| Formula | System | Method | Remark | log10 of the uptake selectivity for Ru(0001) over SiO2 (ratio of rates) at 150 °C | log10 of the uptake selectivity for Ru(0001) over SiO2 (ratio of rates) at 250 °C |
|---|---|---|---|---|---|
| bare Ru(0001) as against amorphous SiO2 with 4.1 × 10¹⁴ OH/cm² | initial uptake of tetrakis(dimethylamido)titanium after the inhibitor acetic acid (100 Pa; a full layer wherever it stays), 10 Pa precursor partial pressure | transition-state theory on r2SCAN+rVV10 (no better than guessing on published processes) | this method missed its lab check on sticking probabilities; first steps on ideal surfaces, not a film's selectivity; one patch of a glass that a learned potential made; the slab has a lower form; this approach missed its lab check on selectivity; uptake on Ru(0001) is rough; uptake on SiO2 is rough | -37.6 | -30.7 |